Simulation summary

α-cristobalite SiO2(101) with 4.9 single silanols per nm², reaction O-SiH2(NEt2)* + NH2 → O-SiH(NEt2)* + NH3 (hydrogen abstraction by a radical; following O-H* + SiH2(NEt2)2 → O-SiH2(NEt2)* + HNEt2; the grafted Si is bonded to one O of the surface), 1.63 nm² cell; r²SCAN+rVV10; N-H distance at the transition state (a bond that the reaction forms) 1.57 Å; Si-H distance at the transition state (a bond that the reaction breaks) 1.58 Å; lower bound on the transition state's imaginary frequency 408 cm-1
amorphous InGaZnO4 of low density (4.75 g/cm³), H atom (neighbours Ga at 1.64 Å (which has 3 O), In at 2.00 Å (4 O); nearest O at 2.61 and 2.70 Å) at an O vacancy holding two H (charge +1; as two H on metals; the missing O was bonded to 2 In and 1 Ga; nearest metals Ga at 1.7 Å, In at 2.0 Å, In at 2.4 Å, Ga at 3.3 Å and Zn at 3.9 Å); HSE06 on r²SCAN geometries (remark: a learned potential made the glass; the structure isn't a minimum in HSE06; this form is never the stable one in HSE06); net s spin on the atom (in its PAW sphere) 0.005 electrons